Calculated properties

With r²SCAN+rVV10, we obtain for an α-In2Se3-type In2Se2Te monolayer ordered Se-In-Te-In-Se upward (in a form that is polar, but stacked as AbBaC, on the polar form's lattice) (remark: not checked against measurements) an energy relative to the polar form of 2.47 meV per 5-atom cell.
Calculations on an α-In2Se3-type monolayer of Al2SSe2 (Se-Al-S-Al-Se from the bottom) (in a form with both metals fourfold, on its own relaxed lattice) with r2SCAN meta-GGA (remark: not checked against measurements) yield an energy relative to the polar form of 174.77 meV per 5-atom cell.
Calculations on 1L-Ga2Se3 (α-In2Se3 type) (at +4% biaxial strain, in a form with both metals fourfold, on the polar form's lattice) with r2SCAN meta-GGA (remark: not checked against measurements) yield an energy relative to the polar form of -67.85 meV per 5-atom cell.